At the r2SCAN+rVV10 level, the reaction O-H* + MoCp2H2 → O-MoH(C5H5)2* + H2 (MoCp2H2 = bis(cyclopentadienyl)dihydridomolybdenum) at a full inhibitor layer of bis(dimethylamino)dimethylsilane (bound by SiMe2(NMe2)2 + H* → SiC4H12N* + C2H7N; 2.1 per nm²) on amorphous SiO2 film surface with an areal OH density of 4.1/nm² (1.45 nm² cell) (remark: a spectator ligand has slipped on or left its metal; an unconfirmed saddle; one patch of a glass that a learned potential made; the slab has a lower form) shows a distance between the two reacting hydrogen atoms at the transition state of 0.92 angstrom, a TS bond length of the reacting Mo–O pair of 2.32 angstrom, a TS bond length of the reacting O–H pair of 1.38 angstrom and a TS bond length of the reacting Mo–H pair of 1.85 angstrom.
According to r2SCAN, a Ga atom (bonded to 5 O; 2.45 Å from the defect) at interstitial H (charge -1; as a hydroxyl; nearest metals In at 2.3 Å, Ga at 2.5 Å, In at 2.5 Å, Ga at 2.8 Å and Zn at 3.0 Å) in amorphous InGaZnO4 (cooled at 3 K/ps) (remark: such values missed their lab check; a learned potential made the glass; metals trap two of the electrons, and in HSE06 such forms are almost never as stable as charge +1) has a nuclear quadrupole coupling constant C_Q of ⁷¹Ga of 21.1 MHz and an EFG asymmetry parameter η of 0.29.
According to DD-r2SCAN + one-dimensional multiphonon theory with HSE06 coupling, the C-Au pair (C(Si)–Au(Si)) in diamond cubic silicon (#227) (net spin 0 μB at charge +1 and 1 μB at charge 0) (remark: such values missed their lab check badly, and real capture can be far faster) has a direct multiphonon-emission cross section for valence-band hole capture at 300 K, q = 0 of 3e-15 cm².
According to r2SCAN+rVV10//rev-vdW-DF2, the reaction MoCp(CO)2(NO)* → MoCp(CO)(NO)* + CO* on Mo(110) (remark: this method puts whole depositions too far uphill) has a reaction energy E_rxn, non-interacting separate adsorbates of -0.13 eV.